LAK on r²SCAN geometries run on amorphous InGaZnO4 generated with a cooling rate of 270 K/ps, O atom (of a hydroxyl; neighbours Zn at 1.94 Å (which has 4 O), Ga at 2.13 Å (5 O), In at 2.39 Å (6 O); H at 0.991 Å; 0.99 Å from the defect) at interstitial H (charge -1; as a hydroxyl; nearest metals Zn at 2.1 Å, Ga at 2.3 Å, Ga at 2.5 Å, In at 2.9 Å and In at 3.2 Å) (remark: such values missed their lab check; a learned potential made the glass; metals trap two of the electrons, and in HSE06 such forms are almost never as stable as charge +1; includes a lasting rearrangement of the glass; the sign means little, as η is near 1) finished: ¹⁷O NMR quadrupolar coupling parameter C_Q = 4.71 MHz, η (EFG) = 0.93